Calculated properties

crystal; theory; remark; migration energy of the Ni–vacancy pair on Ag sites along [001] [eV]; migration energy of the Ni–vacancy pair on Ag sites along [1-20] [eV]
Ni diffusion along the Σ5 (210)[001] symmetric tilt grain boundary in fcc Ag; r2SCAN meta-GGA; this method missed its lab check; 0.84; 0.93